First-principles data

CuPS (Pnma)
functional: r²SCAN
remark: only rough, in a semimetal
middle principal plasma frequency normalised by the highest: 0.41